the reaction Al(CH3)2Cl2* + NiCl* → Al(CH3)Cl2* + Ni(CH3)Cl* on Al-terminated NiAl(100) was studied in harmonic transition-state theory on r2SCAN+rVV10//rev-vdW-DF2 (remark: the same calculation in rev-vdW-DF2 missed its lab check on barriers; the saddle is only one stage's, and another may be higher; DFT didn't follow the whole path), where its log10 of the forward rate constant in s⁻¹ (200 °C, per site at unit coverages) equals 9.4, its log10 of the forward rate constant in s⁻¹ (300 °C, per site at unit coverages) equals 9.9, its log10 of the forward rate constant in s⁻¹ (400 °C, per site at unit coverages) equals 10.2 and its log10 of the backward rate constant in s⁻¹ (300 °C, per site at unit coverages) equals 2.3.